Computed values

r²SCAN+rVV10 run on Cd3BeS4 (space group Pmn21, #31) finished: ΔEf = -0.89 eV atom⁻¹
r²SCAN+rVV10 run on Sc4In2N (space group I4/mmm, #139) finished: ΔEf = -0.95 eV atom⁻¹
r²SCAN+U run on BaMn23F48 (space group P1, #1) finished: ΔEf = -2.99 eV atom⁻¹
DFT-PBEsol run on YNiGe2 (space group Cmcm, #63) finished: ΔEf = -0.78 eV atom⁻¹
DFT-HSE06 run on Na2CuF4 (space group P21/c) finished: ΔEf = -2.45 eV atom⁻¹
DFT-r2SCAN run on CaNbN2 (space group I41/amd, #141) finished: ΔEf = -1.21 eV atom⁻¹
r²SCAN+rVV10 run on K3Au3Sb2 (space group R-3m) finished: ΔEf = -0.51 eV atom⁻¹
DFT-r2SCAN run on Cu16Fe7PdSn8Se32 (space group I-42m) finished: ΔEf = -0.34 eV atom⁻¹
DFT-r2SCAN run on Nd3SbO7 (space group Cmcm, #63) finished: ΔEf = -3.10 eV atom⁻¹
DFT-r2SCAN run on Pu5Ru2Pt (space group I4/mcm) finished: ΔEf = -0.46 eV atom⁻¹
DFT-r2SCAN run on ZrVW (space group Imma, #74) finished: ΔEf = -0.07 eV atom⁻¹
DFT-r2SCAN run on Gd3Tl5 (space group Cmcm, #63) finished: ΔEf = -0.40 eV atom⁻¹
DFT-r2SCAN run on Mg4Ti5OsO16 (space group P1, #1) finished: ΔEf = -2.93 eV atom⁻¹
DFT-r2SCAN run on Fe4Zn (space group Fmmm, #69) finished: ΔEf = 0.00 eV atom⁻¹
DFT-r2SCAN run on Li2IrAl (space group F-43m) finished: ΔEf = -0.50 eV atom⁻¹
DFT-r2SCAN run on Pd5InSe (space group P4/mmm, #123) finished: ΔEf = -0.41 eV atom⁻¹
r²SCAN+rVV10 run on Sr2SiTe2S2 (space group P21/m, #11) finished: ΔEf = -1.53 eV atom⁻¹
DFT-r2SCAN run on Fe2Rh2Ga (space group R-3m, #166) finished: ΔEf = -0.34 eV atom⁻¹
r²SCAN+rVV10 run on Sc4AsSe3 (space group Pmmm, #47) finished: ΔEf = -1.81 eV atom⁻¹
DFT-r2SCAN run on La7PdNb24O72 (space group P1) finished: ΔEf = -3.02 eV atom⁻¹
DFT-r2SCAN run on W3Al2GeSi3 (space group C2) finished: ΔEf = -0.19 eV atom⁻¹
DFT-r2SCAN run on CoSc3O7 (space group Amm2, #38) finished: ΔEf = -2.83 eV atom⁻¹
DFT-r2SCAN run on CaLu2Co9 (space group R-3m, #166) finished: ΔEf = -0.07 eV atom⁻¹
DFT-r2SCAN run on Ba2Ni3N2 (space group Aea2, #41) finished: ΔEf = -0.49 eV atom⁻¹
r²SCANh run on Ag40TiSi7O32 (space group Cm) finished: ΔEf = -1.01 eV atom⁻¹
DFT-PBEsol run on Hf5Al3N (space group P63/mcm) finished: ΔEf = -0.70 eV atom⁻¹
r²SCAN+rVV10 run on HfRh3C (space group Pm-3m) finished: ΔEf = -0.37 eV atom⁻¹
DFT-r2SCAN run on Ba3Ta4O12F2 (space group R-3m, #166) finished: ΔEf = -3.34 eV atom⁻¹
DFT-r2SCAN run on Ca3InP3 (space group Pnma, #62) finished: ΔEf = -1.16 eV atom⁻¹
r²SCAN+rVV10 run on ZrP2O7 (zirconium diphosphate) (space group Pnnm, #58) finished: ΔEf = -2.86 eV atom⁻¹
DFT-HSE06 run on La24Al7RhO48 (space group Cm, #8) finished: ΔEf = -3.38 eV atom⁻¹
DFT-r2SCAN run on Sr2MnSbO6 (space group I4/m, #87) finished: ΔEf = -2.48 eV atom⁻¹